Computed values

Compound & Case & Method & Remark & Quadrupole coupling C_Q of ¹¹⁵In [MHz] & Field-gradient asymmetry η \\
\hline
a-InZnO (In:Zn = 1:3) & In atom (bonded to 5 O at 2.08 to 2.19 Å), quenched structure 1, no defects & r²SCAN & such values missed their lab check, which had only other elements; a learned potential made the glass & 228 & 0.43 \\